{"compound": "Li2UTi2Se6", "space_group": "C2/m", "method": "r2SCAN", "uranium 6d occupation number per atom": 2.5, "uranium 5f occupation number per atom": 2.9, "occupied U 5f band centre relative to E_F [eV]": -1.02, "titanium 3d occupation number per atom": 2.7, "occupied Ti 3d band centre relative to E_F [eV]": -2.56, "selenium 4p occupation number per atom": 4.7}
{"compound": "NbPd2Au", "space_group": "Pm", "method": "r2SCAN", "niobium 4d occupation number per atom": 4.1, "occupied Nb 4d band centre relative to E_F [eV]": -2.92, "palladium 4d occupation number per atom": 9.2, "occupied Pd 4d band centre relative to E_F [eV]": -3.43, "gold 5d occupation number per atom": 9.5, "occupied Au 5d band centre relative to E_F [eV]": -5.41}
{"compound": "Yb4Al6PoO12", "space_group": "I-43m", "method": "r2SCAN", "ytterbium 5d occupation number per atom": 0.9, "band center ε_5d − E_VBM of occupied Yb states [eV]": -5.79, "ytterbium 4f occupation number per atom": 13.9, "band center ε_4f − E_VBM of occupied Yb states [eV]": -0.09, "aluminum 3p occupation number per atom": 0.7, "band center ε_3p − E_VBM of occupied Al states [eV]": -7.59}
{"compound": "Ca3Au9In2", "space_group": "Immm", "method": "r2SCAN", "gold 5d occupation number per atom": 9.8, "occupied Au 5d band centre relative to E_F [eV]": -4.57, "indium 5s occupation number per atom": 1.5, "occupied In 5s band centre relative to E_F [eV]": -5.77, "indium 5p occupation number per atom": 2.5, "occupied In 5p band centre relative to E_F [eV]": -3.61}
{"compound": "Ta2AlC MAX phase", "method": "r2SCAN", "tantalum 5d occupation number per atom": 4.0, "occupied Ta 5d band centre relative to E_F [eV]": -3.61, "aluminum 3p occupation number per atom": 2.2, "occupied Al 3p band centre relative to E_F [eV]": -3.56, "carbon 2p occupation number per atom": 3.2, "occupied C 2p band centre relative to E_F [eV]": -5.31}
{"compound": "Mn2Pd9As", "space_group": "P4/mmm", "method": "r2SCAN", "arsenic 4p occupation number per atom": 3.2, "occupied As 4p band centre relative to E_F [eV]": -4.93}
{"compound": "KAg2Zn2Cl7", "space_group": "R32", "method": "r2SCAN+rVV10", "chlorine 3p occupation number per atom": 5.7, "band center ε_3p − E_VBM of occupied Cl states [eV]": -2.06}
{"compound": "Cu2CoF6", "space_group": "C2/m", "method": "r2SCAN+U", "copper 3d occupation number per atom": 9.1, "band center ε_3d − E_VBM of occupied Cu states [eV]": -3.08, "cobalt 3d occupation number per atom": 7.1, "band center ε_3d − E_VBM of occupied Co states [eV]": -2.15, "fluorine 2p occupation number per atom": 5.7, "band center ε_2p − E_VBM of occupied F states [eV]": -3.48}
{"compound": "Ni2InSeS2", "space_group": "Cc", "method": "r2SCAN", "nickel 3d occupation number per atom": 8.6, "band center ε_3d − E_VBM of occupied Ni states [eV]": -2.30, "indium 5s occupation number per atom": 1.0, "band center ε_5s − E_VBM of occupied In states [eV]": -6.98, "indium 5p occupation number per atom": 1.6, "selenium 4p occupation number per atom": 4.6}
{"compound": "Cs2HgZn2H6", "space_group": "P-1", "method": "r2SCAN", "cesium 5p occupation number per atom": 6.0, "band center ε_5p − E_VBM of occupied Cs states [eV]": -7.89, "mercury 5d occupation number per atom": 10, "band center ε_5d − E_VBM of occupied Hg states [eV]": -5.16, "zinc 3d occupation number per atom": 10, "band center ε_3d − E_VBM of occupied Zn states [eV]": -5.58}
{"compound": "Ba8PtAs2", "space_group": "C2/m", "method": "r2SCAN", "arsenic 4p occupation number per atom": 5.0, "occupied As 4p band centre relative to E_F [eV]": -2.09}
{"compound": "Ba2Pd4Ge3Sb", "space_group": "P-4m2", "method": "r2SCAN", "barium 5p occupation number per atom": 6.0, "occupied Ba 5p band centre relative to E_F [eV]": -13.36, "palladium 4d occupation number per atom": 9.3, "occupied Pd 4d band centre relative to E_F [eV]": -3.28, "germanium 4s occupation number per atom": 1.6, "occupied Ge 4s band centre relative to E_F [eV]": -8.44}
{"compound": "β-InSe", "space_group": "P63/mmc", "method": "r2SCAN+rVV10", "indium 5s occupation number per atom": 1.1, "band center ε_5s − E_VBM of occupied In states [eV]": -5.64, "indium 5p occupation number per atom": 1.7, "selenium 4p occupation number per atom": 4.5, "band center ε_4p − E_VBM of occupied Se states [eV]": -2.80}
{"compound": "LiIn2PaTe4", "space_group": "P2/m", "method": "r2SCAN+rVV10", "tellurium 5s occupation number per atom": 1.7, "occupied Te 5s band centre relative to E_F [eV]": -11.12, "tellurium 5p occupation number per atom": 4.3, "occupied Te 5p band centre relative to E_F [eV]": -2.69}
{"compound": "Fe3Se8", "space_group": "R-3", "method": "r2SCAN", "iron 3d occupation number per atom": 6.4, "occupied Fe 3d band centre relative to E_F [eV]": -3.36, "selenium 4p occupation number per atom": 4.4, "occupied Se 4p band centre relative to E_F [eV]": -3.54}
{"compound": "TaNb6Sn", "space_group": "Pm-3", "method": "r2SCAN", "tin 5p occupation number per atom": 2.9, "occupied Sn 5p band centre relative to E_F [eV]": -3.23}
{"compound": "RhPd5", "space_group": "Cmmm", "method": "r2SCAN", "rhodium 4d occupation number per atom": 8.1, "occupied Rh 4d band centre relative to E_F [eV]": -2.51, "palladium 4d occupation number per atom": 9.2, "occupied Pd 4d band centre relative to E_F [eV]": -2.76}
{"compound": "Li3Ca2IrO6", "space_group": "C2/m", "method": "r2SCAN", "iridium 5d occupation number per atom": 6.4, "band center ε_5d − E_VBM of occupied Ir states [eV]": -4.45, "oxygen 2p occupation number per atom": 5.2, "band center ε_2p − E_VBM of occupied O states [eV]": -3.24}
{"compound": "In5GaI6", "space_group": "C2/m", "method": "r2SCAN+rVV10", "indium 5s occupation number per atom": 1.9, "band center ε_5s − E_VBM of occupied In states [eV]": -3.50, "indium 5p occupation number per atom": 1.0, "gallium 4s occupation number per atom": 2.0, "band center ε_4s − E_VBM of occupied Ga states [eV]": -4.37, "gallium 4p occupation number per atom": 1.1}
{"compound": "Co4IrGa5", "space_group": "P4/mmm", "method": "r2SCAN", "gallium 4p occupation number per atom": 2.3, "occupied Ga 4p band centre relative to E_F [eV]": -4.79}
{"compound": "C16H16N2O4Zn", "space_group": "P2/c", "method": "r2SCAN+rVV10", "carbon 2p occupation number per atom": 2.7, "band center ε_2p − E_VBM of occupied C states [eV]": -4.79, "oxygen 2p occupation number per atom": 4.8, "band center ε_2p − E_VBM of occupied O states [eV]": -2.51}
{"compound": "V5Se8", "space_group": "C2/m", "method": "r2SCAN", "vanadium 3d occupation number per atom": 3.7, "occupied V 3d band centre relative to E_F [eV]": -2.14, "selenium 4p occupation number per atom": 4.5, "occupied Se 4p band centre relative to E_F [eV]": -3.33}
{"compound": "Ca3Fe6Sn2O16", "space_group": "Pm", "method": "r2SCAN+U", "oxygen 2p occupation number per atom": 5.2, "band center ε_2p − E_VBM of occupied O states [eV]": -3.15}
{"compound": "BiInBr6", "space_group": "C2", "method": "r2SCAN+rVV10", "bismuth 6s occupation number per atom": 2.0, "band center ε_6s − E_VBM of occupied Bi states [eV]": -9.22, "bismuth 6p occupation number per atom": 2.0, "indium 5s occupation number per atom": 0.9, "band center ε_5s − E_VBM of occupied In states [eV]": -5.78, "indium 5p occupation number per atom": 1.5}
{"compound": "Pd6Sn2Te", "space_group": "P-62m", "method": "r2SCAN", "palladium 4d occupation number per atom": 9.4, "occupied Pd 4d band centre relative to E_F [eV]": -3.22, "tin 5s occupation number per atom": 1.4, "occupied Sn 5s band centre relative to E_F [eV]": -8.23, "tin 5p occupation number per atom": 2.6, "occupied Sn 5p band centre relative to E_F [eV]": -4.05}
{"compound": "Ti3IrO", "space_group": "Cmcm", "method": "r2SCAN", "titanium 3d occupation number per atom": 2.8, "occupied Ti 3d band centre relative to E_F [eV]": -2.28, "iridium 5d occupation number per atom": 7.9, "occupied Ir 5d band centre relative to E_F [eV]": -3.74, "oxygen 2p occupation number per atom": 4.9, "occupied O 2p band centre relative to E_F [eV]": -7.72}
{"compound": "C18H17ClFNOS", "space_group": "P21", "method": "r2SCAN+rVV10", "fluorine 2p occupation number per atom": 5.2, "band center ε_2p − E_VBM of occupied F states [eV]": -6.76}
{"compound": "Y2PdAu3Ge4", "space_group": "P-4m2", "method": "r2SCAN", "germanium 4s occupation number per atom": 1.5, "occupied Ge 4s band centre relative to E_F [eV]": -8.94, "germanium 4p occupation number per atom": 3.0, "occupied Ge 4p band centre relative to E_F [eV]": -3.77}
{"compound": "C24H18N6", "space_group": "P-1", "method": "r2SCAN+rVV10", "carbon 2p occupation number per atom": 2.7, "band center ε_2p − E_VBM of occupied C states [eV]": -5.45, "hydrogen 1s occupation number per atom": 0.6, "band center ε_1s − E_VBM of occupied H states [eV]": -6.23, "nitrogen 2p occupation number per atom": 3.5, "band center ε_2p − E_VBM of occupied N states [eV]": -4.86}
{"compound": "Ca2HfIr4Ge3", "space_group": "P-4m2", "method": "r2SCAN", "germanium 4p occupation number per atom": 3.0, "occupied Ge 4p band centre relative to E_F [eV]": -4.09}
{"compound": "CaFeP2O7", "space_group": "P-1", "method": "r2SCAN+U", "iron 3d occupation number per atom": 6.2, "band center ε_3d − E_VBM of occupied Fe states [eV]": -3.18, "phosphorus 3p occupation number per atom": 1.1, "band center ε_3p − E_VBM of occupied P states [eV]": -6.72, "oxygen 2p occupation number per atom": 5.1, "band center ε_2p − E_VBM of occupied O states [eV]": -4.34}
{"compound": "KMoCl6", "space_group": "Cm", "method": "r2SCAN+U+rVV10", "potassium 3p occupation number per atom": 6.0, "band center ε_3p − E_VBM of occupied K states [eV]": -11.79, "molybdenum 4d occupation number per atom": 4.4, "chlorine 3p occupation number per atom": 5.3, "band center ε_3p − E_VBM of occupied Cl states [eV]": -1.90}